amorphous In-Ga-Zn oxide (In:Ga:Zn = 1:3:2), O atom (of a hydroxyl; neighbours Ga at 1.83 Å (which has 4 O), Zn at 2.19 Å (3 O); H at 0.979 Å; 0.98 Å from the defect) at interstitial H (charge -1; as a hydroxyl; nearest metals Ga at 2.3 Å, Zn at 2.5 Å, Ga at 2.8 Å, Zn at 2.8 Å and Ga at 2.9 Å) | r²SCAN (remark: such values missed their lab check; a learned potential made the glass; metals trap two of the electrons, and in HSE06 such forms are almost never as stable as charge +1) | C_Q(¹⁷O) -5.88 MHz | electric-field-gradient (EFG) asymmetry η 0.79
Ru segregant at the Ti-terminated Mo(110)/TiN(111) coincidence interface, one solute atom per 0.98 nm², matched at 14:13 surface cells, rotated by 0.8°, TiN strained by 0.2% and -2.7% | r²SCAN (remark: this method missed its lab check; an idealized interface, with no sites tried inside the TiN) | free-surface minus interface segregation energy per solute atom (Rice-Wang, negative = embrittling), with the solute on the Mo fracture surface 0.01 eV | change in the Griffith work of interfacial separation due to the solute (solute on the Mo fracture surface) 0.00 J/m²
SiF₂Br₂⁺ → Br⁺ + SiF₂Br in the gas phase | ωB97M-V//ωB97X-D3(BJ) (remark: not checked against measurements) | dissociation energy D_0 4.86 eV
amorphous InGaZnO4, Ga atom (neighbours O at 1.86, 1.88, 1.89, 2.09 and 2.11 Å; nearest metal Zn at 2.96 Å), defect-free, quenched sample 1 | r²SCAN (remark: not checked against measurements; a learned potential made the glass) | Ga 1s binding energy shift without final-state effects, relative to the Ga average in the defect-free film 0.00 eV